Computed values

At the B1WC level, the strontium yttrium indium telluride Sr2YInTe4 [P2/m] shows a theoretical smallest direct gap of 1.202 eV.

According to HSEsol, Cu2CdGeTe4 [I-4] (-3% biaxial strain in the (001) plane) has a theoretical smallest direct gap of 0.410 eV.

At the HSE level, Al2BNP2 [Cm] (on the lattice of Ga2BNP2) shows a theoretical smallest direct gap of 1.219 eV.

At the TASK level, Zn4S3Te [R3m] (at 4 GPa) shows a theoretical smallest direct gap of 1.695 eV.

According to HSE, the lead sulfide Pb2S3 [P21/c] (at 0.5 GPa) has a theoretical smallest direct gap of 0.667 eV.

According to optPBE-vdW, Pb2Sn6Se7S [Cm] (+2% biaxial strain in the (010) plane, other dimensions held) has a theoretical smallest direct gap of 0.731 eV.

At the HSE level, tetragonal scheelite bismuth vanadate (-2% uniaxial strain along [001]) shows a theoretical smallest direct gap of 3.449 eV, a hole effective mass (harmonic mean over directions) of 1.049 m0, an energy difference ΔE with respect to the unstrained lattice of 2.093 meV/atom and a uniaxial normal stress (compression negative) of -2.648 GPa.

According to GGA-PBEsol, the indium gallium aluminum arsenide InGa5Al2As8 [C2] (at 1.5 GPa) has a theoretical smallest direct gap of 0.698 eV.

At the GW (G0W0 from r2SCAN) level, the barium lithium antimonide BaLi4Sb2 [R-3m] shows a theoretical smallest direct gap of 1.946 eV and a median photon energy of the optical transitions of 4.212 eV.

At the r²SCAN level, the scandium indium sulfide ScInS2 [P63/mmc] (+1% biaxial strain in the (10-10) plane) shows a theoretical smallest direct gap of 1.683 eV.

At the GW (G0W0 from r2SCAN) level, In3AlAs2Sb2 [P-4m2] (on the lattice of In3AlP2Sb2) shows a theoretical smallest direct gap of 0.985 eV.

According to r2SCAN+D3(BJ), In2Al2Ga2Te5Se [Cm] has a theoretical smallest direct gap of 1.332 eV.

According to r²SCAN, carbon dioxide (CO2) [P42/mnm] (at 0.5 GPa) has a theoretical smallest direct gap of 7.595 eV.

According to r²SCAN, NaScW2O8 [P-3m1] (on the lattice of NaAlW2O8) has a theoretical smallest direct gap of 4.633 eV.

At the evGW@r2SCAN level, GaB4N3P2 [R3m] shows a theoretical smallest direct gap of 2.234 eV and a median photon energy of the optical transitions of 9.109 eV.

According to r²SCAN, InSiO3 [P-31m] (-1% uniaxial strain along [1-100]) has a theoretical smallest direct gap of 2.716 eV.

According to sX-LDA, C4H6I2N2Zn [Cmcm] has a theoretical smallest direct gap of 4.656 eV.

At the HSE level, In5AlAs4Sb2 [Pmm2] shows a theoretical smallest direct gap of 0.272 eV.

According to LDA, C2H4S2 [Pna21] (+0.75% shear strain between [010] and [100]) (remark: doubtful: the cell may not be fully relaxed) has a theoretical smallest direct gap of 2.028 eV.

At the HSEsol level, Mg4SiGe3P2As6 [P1] (+1.5% uniaxial strain along [001]) shows a theoretical smallest direct gap of 1.749 eV.

At the HSE06+D3 level, C20H16Br2 [P-1] (+0.75% biaxial strain in the (001) plane) shows a theoretical smallest direct gap of 4.390 eV, an energy difference ΔE with respect to the unstrained lattice of -0.078 meV/atom and a ⟨σ∥⟩ (tension positive) of 0.108 GPa.

At the SCAN0 level, the magnesium cadmium zinc sulfide MgCd2Zn3S6 [P3m1] shows a theoretical smallest direct gap of 3.468 eV.

At the HSE06+D3(BJ) level, Zr2TiS2Se4 [P3m1] (-1% biaxial strain in the (0001) plane) shows a theoretical smallest direct gap of 0.766 eV.

According to HSE06+D3, Hf3Br2Cl4 [P3m1] (-2.25% biaxial strain in the (0001) plane, other dimensions held) has a theoretical smallest direct gap of 2.061 eV, a hole effective mass (harmonic mean over directions) of 0.516 m0 and a ⟨σ∥⟩ (tension positive) of -4.513 GPa.